DFT results

r²SCAN run on ScCl3 (Pm-3m) finished: crystallographic density Dx = 2.05 g/cc; vs measured: ScCl3 (D0_5 type, R-3): density 2.39 g/cm³
r²SCAN run on intermetallic TiAuAl (P6_3/mmc, #194) finished: crystallographic density Dx = 9.20 g/cc, energy relative to the most stable decomposition products = -39 meV atom⁻¹, cohesive energy = 4.44 eV per atom, density of states at the Fermi level = 0.56 per eV per atom
r²SCAN run on Sc2CI (P6_3/mmc, #194) finished: crystallographic density Dx = 5.03 g/cc, cohesive energy = 5.13 eV per atom, density of states at the Fermi level = 0.65 per eV per atom
r²SCAN run on Pb4OSe3 (Pmmn, #59) finished: crystallographic density Dx = 7.99 g/cc, energy relative to the most stable decomposition products = 50 meV atom⁻¹, cohesive energy = 3.48 eV per atom
r²SCAN run on ZnK2GeO4 (I-4, #82) finished: crystallographic density Dx = 3.84 g/cc, energy relative to the most stable decomposition products = -23 meV atom⁻¹, cohesive energy = 4.18 eV per atom
GGA-PBEsol run on molybdenum beryllium boride MoBeB (P6_3/mmc, #194) finished: crystallographic density Dx = 7.00 g/cc, density of states at the Fermi level = 0.30 per eV per atom
r²SCAN run on Hg3Se2F2 (I213) finished: crystallographic density Dx = 8.79 g/cc, energy relative to the most stable decomposition products = -35 meV atom⁻¹, cohesive energy = 2.07 eV per atom
r²SCAN run on lithium palladium platinum hydride Li2PdPtH2 (P4/mmm, #123) finished: crystallographic density Dx = 8.92 g/cc, energy relative to the most stable decomposition products = 17 meV atom⁻¹, cohesive energy = 3.39 eV per atom, density of states at the Fermi level = 0.19 per eV per atom
r2SCAN+rVV10 run on Pb2PoTe (P4/mmm, #123) finished: crystallographic density Dx = 8.85 g/cc, energy relative to the most stable decomposition products = 4 meV atom⁻¹, cohesive energy = 3.20 eV per atom
r²SCAN run on mercury zinc oxide HgZn4O5 (C2/c, #15) finished: crystallographic density Dx = 6.92 g/cc, cohesive energy = 3.41 eV per atom
r²SCAN run on intermetallic ScCuBe (P-6m2, #187) finished: crystallographic density Dx = 4.44 g/cc, energy relative to the most stable decomposition products = 106 meV atom⁻¹, cohesive energy = 4.05 eV per atom, density of states at the Fermi level = 0.76 per eV per atom
r²SCAN run on potassium zirconium selenide K2ZrSe3 (C2/m, #12) finished: crystallographic density Dx = 3.20 g/cc, energy relative to the most stable decomposition products = 82 meV atom⁻¹, cohesive energy = 4.00 eV per atom